Within DFT-r2SCAN, the Σ51 (117)[1-10] symmetric tilt grain boundary in fcc Cu is found to have a distance from the center of the largest interstitial hole to the nearest nucleus of 1.95 Å.

a (41-54) twin in hexagonal close-packed ruthenium was studied in DFT-r2SCAN, where its distance from the center of the largest interstitial hole to the nearest nucleus equals 2.13 Å.

the Σ9 (7 7 10)/(-1 -1 14)[1-10] asymmetric tilt grain boundary in bcc Ta was studied in DFT-r2SCAN (remark: may depend on the cell's size), where its distance from the center of the largest interstitial hole to the nearest nucleus equals 2.19 Å.

the Σ33 [1-10](225) symmetric tilt CSL boundary in BCC Mo was studied in DFT-r2SCAN, where its distance from the center of the largest interstitial hole to the nearest nucleus equals 2.15 Å.

Within DFT-r2SCAN, the asymmetric 48.2° grain boundary (5 -7 1)/(-1 -1 1) (Σ15) in fcc Rh (remark: a lower structure may exist) is found to have a maximum interstitial hole radius, hole centre to nearest atom centre of 2.10 Å.

Within DFT-r2SCAN, the Σ5 (110)/(7-10)[001] asymmetric tilt grain boundary in bcc W is found to have a distance from the center of the largest interstitial hole to the nearest nucleus of 2.19 Å.